Simulation summary

Ag2Sn3Br8 (C2/m, No. 12) by r2SCAN+rVV10 => volume 31.8 Å³ per atom
FeZr6Cl14 (Cmce, No. 64) by r2SCAN+rVV10 => volume 25.6 Å³ per atom
Ag5SiTe6 (C2/m, No. 12) by r2SCAN+rVV10 => volume 24.3 Å³ per atom
Na5AuO3 (C2/m) by DFT (r2SCAN) => volume 15.1 Å³ per atom
CaLaAg3 (Cmcm) by DFT (r2SCAN) => volume 25.7 Å³ per atom
Sc4FeIr (C2/c, No. 15) by DFT (r2SCAN) => volume 19.9 Å³ per atom
Lu4Ni13C4 (Cmmm, No. 65) by DFT (r2SCAN) => volume 12.3 Å³ per atom
Rb2Ni2PtS4 (Fmmm, No. 69) by DFT (r2SCAN) => volume 23.2 Å³ per atom
GdMo16O44 (P1, No. 1) by r2SCAN+U => volume 15.7 Å³ per atom
Li2PbTiO4 (Pmn21) by DFT (r2SCAN) => volume 13.0 Å³ per atom
Li4PaNp3S8 (R-3m, No. 166) by DFT (r2SCAN) => volume 21.3 Å³ per atom
RbGdCl4 (P2/c, No. 13) by r2SCAN+rVV10 => volume 31.6 Å³ per atom
La4SiSI2 (P2/m, No. 10) by r2SCAN+rVV10 => volume 31.3 Å³ per atom
NiPt3 (P63/mmc, No. 194) by DFT (r2SCAN) => volume 14.4 Å³ per atom
BaCu2GaGe (P4/nmm, No. 129) by DFT (r2SCAN) => volume 20.1 Å³ per atom
YNi3ZnAl (P2/m, No. 10) by DFT (r2SCAN) => volume 14.5 Å³ per atom